amorphous SiO2 with 4.1 OH per nm², reaction O-H* + MoOCl4 → O-MoOCl3* + HCl at a full inhibitor layer of bis(dimethylamino)dimethylsilane (bound by SiMe2(NMe2)2 + H* → SiC4H12N* + C2H7N; 2.1 per nm²), less one molecule per cell,, 1.45 nm² cell
functional: rev-vdW-DF2//r2SCAN+rVV10
remark: not checked against measurements; one patch of a glass that a learned potential made; the reference layer relaxed to a lower form; the slab has a lower form
apparent activation energy relative to the separated reactants: 0.35 eV
TS energy on the inhibited surface relative to that on the uninhibited surface, each at its best site: 0.63 eV
ΔE_r for forming the adsorbed products from the non-interacting reactants: -0.24 eV
ΔE_rxn (separated reactants → separated products): 0.10 eV